Calculations on Ar hopping between interstitial positions in TiSi in Pnma with r2SCAN+rVV10 on rescaled r2SCAN geometries (remark: not checked against measurements; the small cell strains the interstitial, raising its energy; the small cell strains the saddle, raising its energy; one hop wasn't confirmed by a DFT saddle, so a barrier may be higher) yield a classical migration barrier in the [010] direction (no zero-point correction) of 1.37 eV and an activation energy for migration parallel to [010] including r2SCAN zero-point energy of 1.36 eV.
With r²SCAN, we obtain for Ar hopping between interstitial positions in IrSi in Pnma (on the way Ar takes a site of Si and pushes that atom out) (remark: not checked against measurements; the small cell strains the interstitial, raising its energy; the small cell strains the saddle, raising its energy; a lower path may have been missed) a classical migration barrier in the [010] direction (no zero-point correction) of 2.39 eV and a migration energy Em along [010] including zero-point energy of 2.38 eV.